Q: What does PBE give for substitutional silicon on the antimony site (SiSb) in trigonal HgSb2O6 [P-31m] (substituted fraction x = 1/6)?
A: The lattice constant a is 5.276 Å, the lattice constant c is 4.953 Å, the mean distance from the doped site to its 6 nearest neighbours is 1.820 Å and the change in volume per atom is -4.607 %.